Sc2HfO5 in Cmcm, gap: G0W0, wavelength: 355, thickness: 500 by r2SCAN meta-GGA → calculated Kane energy E_P of the lowest direct interband transition 0.68 eV